First-principles data

Compound & Space group & System & Functional & Result & experimental value \\
\hline
KSi2P3 & No. 15 & temperature: 300 & r2SCAN & LTC in the direction of easiest heat flow at 300 K from the phonon Boltzmann equation at the r2SCAN level 3.63 W m-1 K-1; lattice contribution to the thermal conductivity at 300 K (directional average, single isotope per element, r2SCAN + BTE) 2.70 W m-1 K-1; τ_4ph⁻¹/τ_tot⁻¹ for heat-carrying modes (r2SCAN-BTE, T = 300 K) 12.1 %; cutoff MFP giving half of the total lattice thermal conductivity at 300 K by the BTE with the r2SCAN meta-GGA 19.1 nm; lattice thermal conductivity along the a axis at 300 K from the Boltzmann transport equation with r2SCAN 3.63 W m-1 K-1; r2SCAN lattice thermal conductivity κ_L in the b direction at 300 K from the phonon Boltzmann equation 3.54 W m-1 K-1 & - \\
HgCd2ZnSe4 & No. 121 & - & r2SCAN+rVV10 & LTC in the direction of easiest heat flow at 300 K from the phonon Boltzmann equation at the r2SCAN level 1.45 W m-1 K-1 & - \\
CuHg2AlSe4 & I-42m & temperature: 300 & r2SCAN & LTC in the direction of easiest heat flow at 300 K from the phonon Boltzmann equation at the r2SCAN level 1.03 W m-1 K-1; lattice contribution to the thermal conductivity at 300 K (directional average, single isotope per element, r2SCAN + BTE) 0.90 W m-1 K-1; four-phonon contribution to the total scattering rate of heat-carrying phonons at 300 K (r2SCAN) 33 %; cutoff MFP giving half of the total lattice thermal conductivity at 300 K by the BTE with the r2SCAN meta-GGA 6.9 nm; lattice thermal conductivity along the a axis at 300 K from the Boltzmann transport equation with r2SCAN 1.03 W m-1 K-1; r2SCAN lattice thermal conductivity κ_L in the b direction at 300 K from the phonon Boltzmann equation 1.03 W m-1 K-1 & - \\
KCaVO4 & No. 14 & temperature: 300 & r2SCAN & LTC in the direction of easiest heat flow at 300 K from the phonon Boltzmann equation at the r2SCAN level 1.42 W m-1 K-1; lattice contribution to the thermal conductivity at 300 K (directional average, single isotope per element, r2SCAN + BTE) 1.17 W m-1 K-1; τ_4ph⁻¹/τ_tot⁻¹ for heat-carrying modes (r2SCAN-BTE, T = 300 K) 15.2 %; cutoff MFP giving half of the total lattice thermal conductivity at 300 K by the BTE with the r2SCAN meta-GGA 7.2 nm; lattice thermal conductivity along the a axis at 300 K from the Boltzmann transport equation with r2SCAN 1.40 W m-1 K-1; r2SCAN lattice thermal conductivity κ_L in the b direction at 300 K from the phonon Boltzmann equation 1.25 W m-1 K-1 & - \\
Cs4In2BiSb3 & No. 63 & temperature: 300 & r2SCAN+rVV10 & LTC in the direction of easiest heat flow at 300 K from the phonon Boltzmann equation at the r2SCAN level 0.42 W m-1 K-1; lattice contribution to the thermal conductivity at 300 K (directional average, single isotope per element, r2SCAN + BTE) 0.28 W m-1 K-1; τ_4ph⁻¹/τ_tot⁻¹ for heat-carrying modes (r2SCAN-BTE, T = 300 K) 19.5 %; cutoff MFP giving half of the total lattice thermal conductivity at 300 K by the BTE with the r2SCAN meta-GGA 10.6 nm; lattice thermal conductivity along the a axis at 300 K from the Boltzmann transport equation with r2SCAN 0.42 W m-1 K-1; r2SCAN lattice thermal conductivity κ_L in the b direction at 300 K from the phonon Boltzmann equation 0.16 W m-1 K-1 & - \\
ZnSb2 & No. 14 & temperature: 300 & r2SCAN+rVV10 & LTC in the direction of easiest heat flow at 300 K from the phonon Boltzmann equation at the r2SCAN level 9.02 W m-1 K-1; lattice contribution to the thermal conductivity at 300 K (directional average, single isotope per element, r2SCAN + BTE) 6.90 W m-1 K-1; τ_4ph⁻¹/τ_tot⁻¹ for heat-carrying modes (r2SCAN-BTE, T = 300 K) 12.5 %; cutoff MFP giving half of the total lattice thermal conductivity at 300 K by the BTE with the r2SCAN meta-GGA 144.1 nm; lattice thermal conductivity along the a axis at 300 K from the Boltzmann transport equation with r2SCAN 5.88 W m-1 K-1; r2SCAN lattice thermal conductivity κ_L in the b direction at 300 K from the phonon Boltzmann equation 5.77 W m-1 K-1 & - \\
Pd2I3Br & No. 81 & temperature: 300 & r2SCAN & LTC in the direction of easiest heat flow at 300 K from the phonon Boltzmann equation at the r2SCAN level 1.13 W m-1 K-1; lattice contribution to the thermal conductivity at 300 K (directional average, single isotope per element, r2SCAN + BTE) 0.70 W m-1 K-1; τ_4ph⁻¹/τ_tot⁻¹ for heat-carrying modes (r2SCAN-BTE, T = 300 K) 18.6 %; cutoff MFP giving half of the total lattice thermal conductivity at 300 K by the BTE with the r2SCAN meta-GGA 8.6 nm; lattice thermal conductivity along the a axis at 300 K from the Boltzmann transport equation with r2SCAN 0.46 W m-1 K-1; r2SCAN lattice thermal conductivity κ_L in the b direction at 300 K from the phonon Boltzmann equation 0.46 W m-1 K-1 & - \\
4H-ZnS & No. 186 & temperature: 300 & r2SCAN & LTC in the direction of easiest heat flow at 300 K from the phonon Boltzmann equation at the r2SCAN level 31.30 W m-1 K-1; lattice contribution to the thermal conductivity at 300 K (directional average, single isotope per element, r2SCAN + BTE) 33.47 W m-1 K-1; τ_4ph⁻¹/τ_tot⁻¹ for heat-carrying modes (r2SCAN-BTE, T = 300 K) 17.9 %; cutoff MFP giving half of the total lattice thermal conductivity at 300 K by the BTE with the r2SCAN meta-GGA 326.5 nm; lattice thermal conductivity along the a axis at 300 K from the Boltzmann transport equation with r2SCAN 31.30 W m-1 K-1; r2SCAN lattice thermal conductivity κ_L in the b direction at 300 K from the phonon Boltzmann equation 31.30 W m-1 K-1 & ZnS (wurtzite, P63mc): thermal conductivity 27 W/(m K) (in the basal plane) \\